First-principles data

At the PBEsol level, Pb3SnHf2O9 (P4/mmm) (under 1.5 GPa pressure) shows an average volume per atom of 13.6 Å³/atom. At the PBEsol level, Ta2NbIr3Ga3 (Amm2) (Amm2 atomic arrangement with 67% mixed pairs) shows an average volume per atom of 15.2 Å³/atom.